Formula  Space group  Case  Theory  ZPL (h⁺ capture at q = +1) [eV]  Lattice relaxation energy for hole capture by the +1 charge state [eV]  Average phonon energy for hole capture in charge state +1 [meV]  Lower limit on the Huang–Rhys factor for hole capture by a center of charge +1  Classical barrier ΔEb for non-radiative hole capture in the +1 charge state [eV]  Emission peak energy for radiative hole capture in charge state +1 [eV]
Zn2Si2AsP3  C2  Si on Zn's site  r2SCAN with HSE06 band edges  1.26  0.30  37  8.2  0.76  0.96